First-principles data

HSE06 ΔSCF on r²SCAN+rVV10 geometries predicts that an F atom (in a molecule with no bond to the surface; bonded to Cl) of intact adsorbed ClF3 on non-crystalline SiO2 carrying 4.1 OH per nm² of surface (coverage 0.69 per nm²) (remark: not checked against measurements; one small patch, and a learned potential made the glass; the surface is metastable, as it has a lower form; less sure, as electrons probably drifted into a level that the hole pulls down) has a F 1s core-level shift relative to F bonded to Cl in gas-phase ClF3 (heavy-atom neighbor at 1.61 Å) of -1.50 eV.
TASK predicts that interstitial hydrogen near the interface between amorphous Al2O3 and the underlying amorphous SiO2 (3.5 Å into the amorphous SiO2 from interface 2, bonded to 1 O at charge +1, bonded to 2 Al at charge -1) (remark: one site in one model; a metastable level in HSE06; not converged with the cell's size; its depth differs with its charge; the same calculation in HSE06 missed its lab check) has a +1/0 CTL referenced to the VBM of amorphous Al2O3 of 4.13 eV.
ωB97M-V//ωB97X-D3(BJ) gives the gas-phase ion-pair formation e⁻ + CdMe → Cd⁺ + CH3⁻ + e⁻ (remark: not checked against measurements) a thermodynamic threshold energy at 0 K of 9.21 eV.
HSE06 gives an O vacancy with 2 La substituting for 2 neighboring Hf near the a-HfO2/a-In2O3 interface (2.0 Å into the amorphous HfO2 from interface 1) (remark: one site in one model) a net spin moment of the cell at charge 0 of 0.00 Bohr magnetons.
HSE06 predicts that a molybdenum interstitial defect in Al3YN4 (space group Cm, monoclinic) (an ordered alloy) (remark: this charge state isn't settled) has a d_min(Mo–N), q = +4 of 1.87 Å, a d_min(Mo–N), q = +3 of 2.16 Å, a d_min(Mo–N), q = +2 of 2.25 Å, a d_min(Mo–N), q = +1 of 2.33 Å and a d_min(Mo–N), q = -1 of 1.89 Å.
r2SCAN predicts that an In atom (bonded to 6 O; 3.24 Å from the defect) at interstitial H (charge -1; as H on metal; nearest metals Zn at 1.6 Å, Zn at 1.8 Å, In at 2.6 Å, In at 2.8 Å and Zn at 3.2 Å) in amorphous In-Zn oxide (In:Zn = 1:1) (remark: such values missed their lab check, which had only other elements; a learned potential made the glass; usually not the lowest form at this charge; includes a lasting rearrangement of the glass) has a C_Q(¹¹⁵In) of 257 MHz and an asymmetry parameter η of the electric field gradient tensor of 0.88.
PBE0-D3(BJ) predicts that gaseous MoCl5(NiPr2) has a molecular dipole moment of 6.82 D, a highest occupied molecular orbital (HOMO) energy of -7.96 eV, a theoretical HOMO/LUMO gap, ΔEH-L of 2.99 eV, an E_ZPVE of 534.3 kJ mol⁻¹, a standard molar entropy at 298 K of 583 J/(mol K) and a harmonic frequency of the strongest IR band of 368 cm^-1.
LAK + Landauer transport gives Ta at the Σ5 (210)[001] symmetric tilt grain boundary in fcc Ir (substituting for Ir, 6.05 solute atoms per nm²) (remark: the same calculation in r2SCAN missed its lab check on pure metals' clean boundaries; may not be converged) a RA_doped − RA_clean of 0.769 fΩ m², a resistance-area product of 1.25 fΩ m², a ⟨R⟩, average electron reflection probability of 71.7 % and a conductance per area from the Landauer formula of 0.5717 ×10¹⁵ S/m².